According to r2SCAN+rVV10, the (0001) face of β-Si3N4 (6.0 NH2 + 6.0 NH per nm²) after adsorption of 2.7 HF per nm² (1.50 nm² surface cell) has a mean net atomic charge (Bader) before modification, surface Si that gains 1 added F neighbors of 3.22 e, a mean atoms-in-molecules (AIM) Bader charge after the modification for surface Si having 1 added F in its coordination shell of 3.26 e, a mean d(Si–N) of intact back bonds, pre-modification, surface Si receiving 1 added F of 1.723 angstrom and an average length of the unbroken Si–N back bonds after surface modification, for surface Si atoms with 1 added F attached of 1.706 angstrom.

At the transition-state theory with Eckart tunneling on ωB97M-V//ωB97X-D3(BJ) level, the gas-phase ligand exchange Ru(CH3)Cp(CO)2 + AlH3 → RuHCp(CO)2 + AlH2(CH3) (remark: not checked against measurements) shows a log10 per-collision reaction probability (HPL, 100 °C) of -15.9, a log10 per-collision reaction probability (HPL, 200 °C) of -13.5, a log10 per-collision reaction probability (HPL, 300 °C) of -11.9 and a log10 per-collision reaction probability (HPL, 400 °C) of -10.7.

At the PBE0-D3(BJ)//ωB97X-D3(BJ) level, the reactant complex of the gas-phase reaction CH3C(O)OH + Si(CH3)(OSiH3)3 → CH4 + Si(OSiH3)3(OC(O)(CH3)) (singlet; second reactant: a molecular model of a methyl; surface modeled: a low-k organosilicate) (remark: not checked against measurements) shows a ΔH(298 K) relative to separated reactants of -31.9 kJ/mol.

According to r2SCAN+rVV10, SiH2 adsorbate on a clean TiSi2(001) substrate (C54 phase) (intact molecule, surface coverage 0.64 nm^-2) (remark: the thin slab distorts; the surface is metastable, as it has a lower form; some Bader basins are ill defined) has a Q_Bader(adsorbate), net of -0.51 e.

At the GGA-PBEsol level, Hf2Au [I4/mmm] (r2SCAN structure) shows an a-axis ρ₀λ figure of merit in the constant-mean-free-path approximation of 19.2 ×10⁻¹⁶ Ω m², a (ρ₀λ)_c, constant mean free path of 24.0 ×10⁻¹⁶ Ω m² and a ρ·λ (constant-MFP model, with ρ taken as 3/Tr σ) of 20.6 ×10⁻¹⁶ Ω m².

According to HSE, an O vacancy with added F near the interface of amorphous Al2O3 on β-Ga2O3(-201) (1.1 Å into the β-Ga2O3 from interface 1) (remark: one site in one model; shallow levels aren't counted) has a stable charge across the gap of β-Ga2O3 of 1 e.

According to rev-vdW-DF2, cyclo[CH(O)CH2CHCHCHCH2CH2CH]_ads → cyclo[CH2CH2CHCHCH2CHCHCH]_ads + O_ads at the copper (111) surface (remark: this method missed its lab check) has an activation barrier relative to the adsorbed reactant of 0.84 eV.

At the ωB97X-D3(BJ) level, gaseous IrOI⁻ (doublet, anion of: iodooxoiridium) (remark: a ground state's spin is unsure) shows a harmonic vibrational frequency of mode 1 of 3 (ascending order) of 103 1/cm, a harmonic vibrational frequency of mode 2 of 3 (ascending order) of 199 1/cm and a harmonic vibrational frequency of mode 3 of 3 (ascending order) of 950 1/cm.